Simulation summary

Gold in an interstitial position (Au_i) in In3AlAs4 (space group P-43m) (an ordered alloy, with the pure elements as reservoirs) was studied in HSE (remark: a lower state may be missing; not checked against measurements), where its ΔH_f (E_F = E_VBM + E_g/2) equals 1.49 eV, its lowest-formation-energy charge state at midgap equals 1 e and its energy of formation for net charge +1 with the electron chemical potential at the VBM equals 0.97 eV.
an O vacancy near the interface of SiO2 on Si0.75Ge0.25(110) strained to Si (4.3 Å into the amorphous SiO2 from interface 1, at a site bonded to 2 Si) was studied in HSE (remark: one site in one model; this method missed its lab check), where its isotropic Si-29 hyperfine coupling constant of the atom with the largest spin density, charge state +1 equals -1207.0 MHz.
the reaction Ni(Me-amd)2* → Ni(Me-amd)* + Me-amd* on Al/Ni-terminated NiAl(110) precovered with 7.3 CH3 per nm² (1.64 nm² cell, Me-amd: N,N'-dimethylacetamidinate) was studied in optB88-vdW//rev-vdW-DF2 (remark: the same calculation in rev-vdW-DF2 missed its lab check on clean surfaces' barriers; the surface itself rearranges; a bond is so stretched that an adsorbate may be little more than its pieces; the layer rearranges into a higher form than its reference, and a lower one may exist), where its activation energy from the adsorbed reactant equals 0.39 eV.
Within r²SCAN+rVV10//rev-vdW-DF2, the reaction HI* → H* + I* on Al-terminated γ-TiAl(110) precovered with 7.3 I per nm² (1.37 nm² cell) (remark: the same calculation in rev-vdW-DF2 missed its lab check on clean surfaces' barriers; the layer has a lower arrangement that the search missed; the surface itself rearranges; counts from the reactant's rearranged layer; the search may have missed a lower arrangement of the layer; may include a further rebuilding of the surface; the clean surface's value is doubtful; the slab's lower magnetic state isn't used) is found to have a transition-state energy relative to that on the clean surface, both referenced to the gas phase of 0.40 eV.
One Ne atom in amorphous Ga2O3 (at one cell's bottleneck, in a ring of 5 Ga and 5 O atoms, centred 1.47 Å from the nearest atom of the undisturbed glass, closest contact Ne to O 2.34 Å, at the transition state) was studied in r²SCAN+rVV10 (remark: a learned potential made the glass; bonds of the glass change), where its largest harmonic wavenumber of the guest species with the host immobilized equals 330 cm⁻¹ and its ω_harm of the guest (2nd highest mode, fixed host) equals 320 cm⁻¹.
Within r²SCAN, an H atom (of a hydroxyl; nearest O at 0.994 and 1.67 Å; its O has In at 2.20 Å (which has 5 O), In at 2.20 Å (6 O), Ga at 2.29 Å (5 O)) at interstitial H (charge -1; as a hydroxyl; nearest metals In at 2.6 Å, In at 2.6 Å, Ga at 2.7 Å, Ga at 2.8 Å and Ga at 3.0 Å) in amorphous 1:2:1 indium-gallium-zinc oxide (remark: such values missed their lab check, which had only other elements; a learned potential made the glass; metals trap two of the electrons, and in HSE06 such forms are almost never as stable as charge +1; includes a lasting rearrangement of the glass) is found to have a NQCC C_Q for ²H of 0.205 MHz and an electric field gradient asymmetry parameter of 0.08.
*CH3CHCC → *CH3CCC + *H on the Co/Si-terminated CoSi2(110) facet was studied in rev-vdW-DF2 (remark: this method missed its lab check), where its activation energy from the adsorbed reactant equals 0.69 eV.
Within HSE06 on r²SCAN+rVV10 geometries, gadolinium-doped Hf0.5Zr0.5O2 in the polar Pca2_1 phase, Gd on 12.5% of cation sites with compensating V_O on 3.12% of O sites ((001) film at +2% biaxial strain, one quasi-random Hf14Zr14Gd4O62 cell, uniform polarization reversal with the polar and spacer layers swapping roles) (remark: 4f levels left out) is found to have a calculated electronic band gap (at the transition state) of 5.4 eV.
The model's 7 Ta atoms bonded to five O in the amorphous Ta2O5 in a stack of TiN(001)/amorphous Ta2O5/TiN(001) was studied in PBEsol on r²SCAN geometries (remark: atoms' shifts narrowly missed their lab check; one small model of the interface; the shift's zero is unsure by a few tenths of an eV), where its average initial-state Ta 4f core-level shift relative to the mean line in amorphous Ta2O5 3 to 5.5 Å from the metal equals -0.04 eV, its minimum initial-state Ta 4f core-level shift relative to the mean line in amorphous Ta2O5 3 to 5.5 Å from the metal equals -0.27 eV and its highest Ta 4f binding energy shift in the initial-state approximation, relative to the average binding energy in amorphous Ta2O5 at 3–5.5 Å from the metal equals 0.15 eV.
an added bromine atom in amorphous Ta2N (in one cell, at the most stable site, with nearby atoms Ta 2.64, Ta 2.66, Ta 2.73, Ta 2.77, Ta 2.90, Ta 3.29, Ta 3.29 Å away) was studied in r²SCAN (remark: a most stable site has a host atom moved to another place, and a lower one may have been missed; a learned potential made the glass), where its lowest of the three local vibrational mode (LVM) frequencies of Br in the frozen host equals 134 cm⁻¹, its ν_2 of Br (fixed host, ν_1 ≤ ν_2 ≤ ν_3) equals 150 cm⁻¹ and its wavenumber of the highest of three localised bromine modes in a rigid host equals 190 cm⁻¹.
H interstitial in amorphous In-Sn-Zn-O (In:Sn:Zn = 4:1:1) was studied in DD-PBE0 (remark: a learned potential made the glass; leaves out levels buried in the valence band), where its std. dev. over sites of the occupied H KS level, charge -1 equals 0.15 eV.
Within LAK on r²SCAN geometries, an O atom (bonded to 4 In; 2.63 Å from the defect) at two interstitial H from a split H2 (charge 0; as one H on metal and a hydroxyl; the metals nearest to either H are In at 1.9 Å, In at 2.0 Å, In at 2.5 Å, In at 2.6 Å and In at 2.7 Å) in amorphous In-Ga-Zn oxide (In:Ga:Zn = 10:1:1) (remark: such values missed their lab check; a learned potential made the glass) is found to have a ¹⁷O quadrupolar coupling constant C_Q of 2.55 MHz.
Within rev-vdW-DF2, cyclo[C(CH3)N(CH3)SiN(CH3)] adsorbed on Ni/Si-terminated NiSi(010) (axes b < a < c) is found to have a maximum C–N bond distance in the adsorbate of 1.53 Å and a maximum N–Si bond distance in the adsorbate of 2.02 Å.
Within PBEsol ΔSCF on r²SCAN+rVV10 geometries, a C atom (in C6H17HfN2O; bonded to 3 H and C; one of 2 alike) of the adsorbed product of the step O-Hf(NEtMe)3* + H2O → O-Hf(NEtMe)2(OH)* + HNEtMe (earlier: Hf(NEtMe)4 binds at O-H and loses NEtMe as HNEtMe) on amorphous InGaZnO4 surface with OH at an areal density of 6.9 nm⁻² (coverage 0.86 per nm²) (remark: not checked against measurements; one small patch, and a learned potential made the glass; the surface is metastable, as it has a lower form; the product may have lower forms) is found to have a C 1s core-level shift vs. C bound to 3 H and another C in gas-phase TEMAH of -1.08 eV.
Within r²SCAN ΔSCF on r²SCAN+rVV10 geometries, a Mo atom (in a molecule with no bond to the surface; bonded to 4 N) of intact adsorbed Mo(NtBu)2(NMe2)2 on hydroxylated α-Al2O3(0001), with 15.3 bridging OH per nm² (coverage 0.73 per nm²) (remark: its lab check passed, but had no case like this; its calibration, in a metal, may not carry over; less sure for a transition metal in a compound) is found to have an E_B(Mo 3d5/2) (adsorbate-free surface E_vac = 0, calibrated to one experimental line) of 234.58 eV.
Within HSE06-D3(BJ)//r²SCAN+rVV10, the etch step (*N)2(*NH)Si(OCH3) + H2O(g) → (*N)2(*NH)Si(OH) + CH3OH(g) (H2O replacing OCH3) on β-Si3N4(0001) with 6.0 NH2 and 6.0 NH per nm² (1.50 nm² cell) is found to have a position of the slab's lowest empty electronic level after the step and loss of any gaseous product (vacuum level set to zero) of -0.76 eV.
Within r²SCAN, a germanium atom occupying a lanthanum lattice site complexed with a native oxygen interstitial (Ge_La–O_i) in hexagonal La2O3 (in its lowest form at each charge) (remark: the pair may not be bound; not checked against measurements) is found to have a (+1/-1) level relative to the valence band maximum of 0.92 eV, a dε(+1/-1)/dP, referenced to the VBM of 22 meV/GPa and a d(E_C − E_T)/dp, +1/-1 level of -20 meV/GPa.
Within GGA-PBEsol, interstitial N at the coincidence interface of Si-terminated CoSi2(111) with β-Si3N4(0001) (one solute atom per 0.49 nm², matched at 4:1 surface cells, rotated by 0°, Si3N4 strained by -1.2% and -1.2%) (remark: not checked against measurements; an idealized interface, with no sites tried inside the Si3N4; depends on the coverage, as the cell is narrow) is found to have a segregation energy from its most stable form, which pushes one Co off its site into an interstice, in bulk CoSi2 (negative if bound) (most stable site) of -1.43 eV.
Within transition-state theory on r²SCAN+rVV10, the reaction O-WF5* + BH3 → O-WHF4* + BH2F (ligand swap with a co-reactant; following O-H* + WF6 → O-WF5* + HF; the grafted W is bonded to one O of the surface) on hydroxylated α-cristobalite SiO2(101) with 4.9 single silanols per nm² (1.63 nm² cell) (remark: not checked against measurements; a higher saddle may lie on the way; a lower path may exist; the products lie above the transition state) is found to have a common logarithm of the barrier-crossing frequency per free site, in s⁻¹, from the gas at 1 Torr and 200 °C of 0.9, a common logarithm of the barrier-crossing frequency per free site, in s⁻¹, from the gas at 1 Torr and 300 °C of 1.0, a common logarithm of the barrier-crossing frequency per free site, in s⁻¹, from the gas at 1 Torr and 400 °C of 1.0, a common logarithm of the rate constant in s⁻¹ for the adsorbed reactant to cross the barrier at 100 °C of 0.8, a common logarithm of the rate constant in s⁻¹ for the adsorbed reactant to cross the barrier at 200 °C of 3.2 and a common logarithm of the rate constant in s⁻¹ for the adsorbed reactant to cross the barrier at 300 °C of 4.8.
A C atom (bonded to 3 H and C) of intact adsorbed EtOH on bare wurtzite ZnO(10-10) (coverage 0.75 per nm²) was studied in r²SCAN ΔSCF on r²SCAN+rVV10 geometries (remark: not checked against measurements), where its core-level shift of C 1s with respect to the C bonded to 3 H and C in gaseous ethanol equals -0.49 eV, its initial-state part of the C 1s shift (relative to C bonded to 3 H and C in gaseous EtOH) equals 1.03 eV and its final-state (screening) part of the C 1s shift (relative to C bonded to 3 H and C in gaseous EtOH) equals -1.52 eV.
an O vacancy plus H close to the interface between orthorhombic-phase Hf0.5Zr0.5O2(100) and amorphous SiO2 (1.8 Å into the orthorhombic Hf0.5Zr0.5O2 from interface 1) was studied in HSE (remark: one site in one model), where its integrated spin density in charge state -1 equals 0.00 Bohr magnetons, its nearest-neighbor distance of the H atom, to Hf, charge state -1 equals 2.074 Å and its atomic charge of H in the intrinsic atomic orbital basis, charge state -1 equals -0.32 e.
The band of the C-H stretch of CH2 bonded to C and two Ru (the lower in wavenumber of 2 such; 2 modes per cell) at the reacting site after the step Et* → CH2=CH2* + H* (earlier: Et is adsorbed alone) on uncovered (0001) face of ruthenium (1.0 nm² cell) was studied in rev-vdW-DF2 (remark: the product may have lower forms), where its average length of the stretching bonds equals 1.151 Å.
An O atom (bonded to 2 In and 1 Ga; 3.93 Å from the defect) at interstitial H (charge +1; as a hydroxyl; nearest metals In at 2.5 Å, In at 2.6 Å, In at 2.8 Å, Ga at 2.9 Å and In at 3.0 Å) in amorphous In-Ga oxide (In:Ga = 2:1) was studied in LAK on r²SCAN geometries (remark: such values missed their lab check; a learned potential made the glass; includes a lasting rearrangement of the glass), where its ¹⁷O quadrupolar coupling constant C_Q equals 4.19 MHz.
the gas-phase dissociative electron attachment e⁻ + NbF5(PMe3) → NbF5⁻ + PMe3 was studied in ωB97M-V//ωB97X-D3(BJ) (remark: not checked against measurements), where its thermodynamic threshold energy at 0 K equals -0.82 eV.